Calculated properties

| Crystal | Symmetry | System | Theory | Calculated minimum direct band gap [eV] | expt. |
|---|---|---|---|---|---|
| tetragonal CdAu$_{2}$I$_{4}$ | P$\bar{4}$2m, No. 111 | - | DFT-r2SCAN | 1.270 | - |
| cubic Mg$_{3}$AsCl$_{3}$ | Pm$\bar{3}$m, No. 221 | - | DFT-r2SCAN | 2.841 | - |
| orthorhombic Bi$_{2}$GeO$_{5}$ | Cmc2$_{1}$, No. 36 | +1.5% biaxial strain in (100), no Poisson relaxation | TM | 2.593 | Bi2GeO5 (orthorhombic, Cmc21): optical gap 3.35 eV (powder, nanostructure, from absorption edge near 370 nm, nanosheet microflowers, UV-vis diffuse reflectance) |
| monoclinic InCdLiSe$_{3}$ | Cm, No. 8 | +2.4% biaxial strain in (001), no Poisson relaxation | M05-2X | 4.197 | - |